Simulation summary

amorphous oxide with a metal composition of In:Ga:Zn = 3:2:1, O atom (bonded to 1 In and 2 Ga; 2.56 Å from the defect) at an O vacancy (charge +2; the missing O was bonded to 1 In, 1 Ga and 2 Zn; nearest metals In at 2.2 Å, Zn at 2.3 Å, Ga at 2.5 Å, Zn at 2.6 Å and In at 3.6 Å) by HSE06 on r2SCAN geometries (remark: such values missed their lab check; a learned potential made the glass; includes a lasting rearrangement of the glass) → quadrupole coupling C_Q of ¹⁷O -4.84 MHz
4H-SiC (P63mc), Pt on Si's site, 4H polytype, charge -1, spin 3/2, on the hexagonal site of Si, about C3v symmetry, nucleus: C with 4 Si at 1.87 to 1.90 Å, 4.8 Å from the atom with the most spin, mean of 3 alike by hybrid DFT (HSE06) → principal ¹³C hyperfine value (smallest in size) 3.31 MHz, principal ¹³C hyperfine value (middle in size) 3.33 MHz, principal ¹³C hyperfine value (largest in size) 5.10 MHz, core-polarization part of the isotropic ¹³C hyperfine coupling -0.42 MHz
amorphous In-Ga oxide (In:Ga = 1:2), Ga atom (bonded to 5 O; 3.74 Å from the defect) at an O vacancy (charge 0; the missing O was bonded to 3 In and 1 Ga; nearest metals Ga at 1.8 Å, In at 2.0 Å, In at 2.0 Å, In at 2.8 Å and In at 3.6 Å) by DFT (r2SCAN) (remark: not checked against measurements; a learned potential made the glass; with the core hole its sign may differ) → initial-state Ga 1s binding-energy shift (relative to its element's mean in the defect-free film) 0.24 eV, initial-state Ga 1s binding-energy shift (relative to the same atom without the defect) 0.12 eV
amorphous Ga-Zn oxide (Ga:Zn = 1:1), Zn atom (bonded to 5 O; 3.32 Å from the defect) at interstitial H (charge -1; as a hydroxyl; nearest metals Zn at 2.5 Å, Zn at 2.6 Å, Zn at 3.0 Å, Ga at 3.0 Å and Zn at 3.2 Å) by LAK on r2SCAN geometries (remark: such values missed their lab check; a learned potential made the glass; metals trap two of the electrons) → quadrupole coupling C_Q of ⁶⁷Zn 12.0 MHz